formula & space group & method & ΔH$_{f}$ [eV/atom] & observed \\
\hline
orthorhombic Sn$_{9}$Ga$_{2}$Dy$_{5}$ & Immm, orthorhombic & r²SCAN & -0.6 & - \\
monoclinic CaVO$_{5}$As & P2$_{1}$, monoclinic & r²SCAN & -2.4 & - \\
hexagonal RaGeO$_{3}$ & P6$_{3}$/mmc, hexagonal & r²SCAN & -2.3 & - \\
trigonal AlZnAsSe & P$\bar{3}$m1, trigonal & r2SCAN+rVV10 & -0.5 & - \\
monoclinic BiSbOSe$_{2}$ & C2/m, monoclinic & HSE06+D3 & -0.7 & - \\
monoclinic ZrScLaBaO$_{6}$ & P2$_{1}$, monoclinic & r²SCAN & -3.7 & - \\
tetragonal InCa$_{4}$O$_{5}$ & I4/m, tetragonal & r²SCAN & -2.8 & - \\
cubic InNb$_{6}$Si & F4$_{1}$32, cubic & r²SCAN & -0.2 & - \\
orthorhombic CoZrGe & Pnma, orthorhombic & r²SCAN & -0.7 & - \\
orthorhombic BiLa$_{2}$O$_{2}$ & Ibam, orthorhombic & r²SCAN & -2.9 & - \\
orthorhombic RhSiTe & Pbca, orthorhombic & HSEsol & -0.8 & - \\
tetragonal gallium selenide & I4/mcm, tetragonal & r2SCANh & -0.5 & GaSe (phase not stated): formation enthalpy = -38 kcal/mol (298 K) \\
hexagonal Ni$_{6}$MgAs$_{4}$ & P$\bar{6}$m2, hexagonal & r²SCAN & -0.3 & - \\
hexagonal iron dicarbide & P$\bar{6}$m2, hexagonal & r²SCAN & 0.7 & - \\
rhombohedral MoCr$_{3}$O$_{6}$ & R3, rhombohedral & r²SCAN & -2.2 & - \\
rhombohedral Mg$_{2}$B$_{2}$O & R$\bar{3}$m, rhombohedral & r²SCAN & -1.2 & - \\